First-principles data

According to HSE06, antiperovskite Fe3RhN in Pm-3m has a theoretical energy band gap of 0.00 eV.
According to r²SCAN, LaNiRhSbAs in P4/nmm has a theoretical energy band gap of 0.00 eV.
According to r2SCAN+rVV10, Rb2Na2CeS4 in C2/m has a theoretical energy band gap of 1.29 eV.
At the HSE06 level, C₁₈F₁₆ in P-1 shows a theoretical energy band gap of 3.53 eV.
According to r2SCAN+rVV10, C₁₂H₂₃BrO₃ in P-1 has a theoretical energy band gap of 4.55 eV.
At the HSE06 level, GaS₂BrO₈ in C2/m shows a theoretical energy band gap of 3.99 eV.
At the HSE06 level, VSe₂O₆ in P4cc shows a theoretical energy band gap of 3.36 eV.
According to HSE06, Sr₃Pa₂MgP₆ in C2/m has a theoretical energy band gap of 1.44 eV.